First-principles data

Cu2MgN2 in P-3m1 was studied in PET-OMAD-S (machine-learned potential), where its mean atomic volume equals 10 Å^3/atom.
Ti2RuHfO8 in P2 was studied in DFT (PBEsol), where its average DOS within approximately ±0.4 eV of the Fermi level equals 0.298 states/eV per atom and its highest spin magnetic moment among all atomic sites equals 1.351 μB.
Ru3TaTi2Ge3 in Amm2 was studied in DFT (PBE), where its mean atomic volume equals 15 Å^3/atom.
Within DFT (PBE), Ba2ZnAsBi in Ima2 is found to have a ΔHf of -0.8 eV per atom.
BiF5 in P63/mmc was studied in DFT-LDA, where its computed smallest valence-to-conduction band gap at the same k-point equals 2.192 eV.
AgSbOS in P3m1 was studied in PBE+D3(BJ) (remark: doubtful: it includes the strain energy of another functional's geometry), where its ΔHf equals -0.2 eV per atom.
Within PET-OMAD-S (machine-learned potential), CuKO in I4/mmm is found to have an elastic tensor component C44 of 8.68 GPa, a Hill-averaged Poisson ratio of 0.290, a longitudinal wave speed cL in a polycrystal of 4.087 km s⁻¹, a transverse elastic wave velocity in the polycrystal of 2.222 km s⁻¹ and a Debye characteristic temperature from elastic data of 275.4 K.
Within DFT (PBE), a 2D sheet of Ga2TeSe is found to have an average two-dimensional elastic modulus E2D of 57.92 N/m.